Computed values

According to LDA on rescaled PBEsol geometries, the square-microfaceted, densely packed step (type A) on the (111) surface, terminated by Ti atoms, of cubic TiN in Fm-3m, no. 225 (no reconstruction, monolayer-high) (remark: the same calculation in r2SCAN+rVV10 missed its lab check; the unreconstructed terrace may be unstable against steps) has an isolated-ledge energy per unit length extrapolated from vicinal surfaces with 4.3–12.0 Å wide terraces of -218.8 meV/Å.